hybrid DFT (HSE06) run on orthorhombic SnGeO₄ [Cmmm, #65] finished: theoretical widest gap near the Fermi level = 2.826 eV, theoretical gap between filled and empty levels = 2.826 eV
PBE+D3(BJ) run on orthorhombic Si₂CGe [Pmn2₁, #31] finished: density of states within about 0.2 eV of the Fermi level = 0.134 states/eV per atom